First-principles data

formula; symmetry; case; functional; result
W2MoReS8; Pmm2; +0.75% uniaxial strain along [100]; DFT-r2SCAN; density of states within about 0.4 eV of the Fermi energy 0.225 states/eV per atom
CdMg5Te6; C2; +2% uniaxial strain along [010], other dimensions held; PET-MAD-S 1.6 (machine-learned potential); "E_strain 2.576 meV/atom; σ_uniaxial (tensile > 0) 1.453 GPa"
InB7N8; Cmm2; at 2 GPa; GFN1-xTB (tight binding); electron effective mass 1.17 m₀
ordered MoS0.5Se1.5; P2/m; +1.5% shear strain between [010] and [001]; r²SCAN+D3(BJ); "average nearest-neighbor distance 2.462 Å; smallest first-neighbour distance of selenium 2.518 Å; maximum first-shell bond length around selenium 2.534 Å"